DFT results

We ran DFT (r2SCAN) on NH4Ga4F12 (P3m1) and found that its V/N is 11.2 Å3/atom.
We ran DFT (r2SCAN) on triclinic RhOs3SrB4 (P-1, no. 2) and found that its V/N is 12.8 Å3/atom.